AlTeBr (P6_3mc, No. 186)
functional: HSE
calculated minimum vertical gap between the valence and conduction bands: 3.70 eV